First-principles data

* ScPdNi4 intermetallic in No. 216, neutral Ni-on-Pd antisite, 24-atom cell, from the pure elements: MACE-MPA-0 (machine-learned potential) formation energy 0.77 eV
* RuPt2 intermetallic in No. 139, neutral Ru vacancy, 27-atom cell: PBEsol+DMFT largest lasting moment of a d shell in the paramagnet 0.345 μB, largest instantaneous moment of a d shell 1.629 μB
* LaZrCu in Cmcm: SOGGA theoretical band gap 0.00 eV
* ScPt3Al2 intermetallic in No. 194, neutral Sc vacancy, 48-atom cell: r²SCAN mean outward shift of the defect site's first shell of neighbours -0.019 Å, largest shift of a host atom 0.088 Å
* ZrAl2Si in I4/mmm: GGA-PBEsol bulk modulus 119 GPa
* NiAu2In intermetallic in No. 123, Cu incorporated on the Au sublattice, 1 in 16: vdW-DF3-opt2 density of states within about 0.4 eV of the Fermi level 0.470 states/eV per atom
* BaMgAg in P4/nmm, (100) surface, 11.7 Å film: vdW-DF-cx work function 2.92 eV
* NbCl2BrI in No. 71, neutral I vacancy, 30-atom cell: rVV10 net spin moment of the cell 1 μB, largest spin moment on one atom 0.148 μB
* Ba2AuN (barium gold nitride) in No. 160: GGA-PBEsol formation energy -0.56 eV/atom
* Ba2AlGa3Se8 (barium aluminum gallium selenide) in No. 6: GGA-PBEsol bulk modulus 30 GPa
* Cd4HgS4Se in No. 1, Sb incorporated on the S sublattice (site 4 of 4), 1 in 16: HSE theoretical widest gap near the Fermi level 0.620 eV, theoretical gap between filled and empty levels 0.216 eV, largest spin moment on one atom 0.263 μB
* Ba3Sc2ZrO9 (barium scandium zirconium oxide) in No. 164, Lu incorporated on the Sc sublattice, 1 in 4: r²SCAN substitution energy 0.22 eV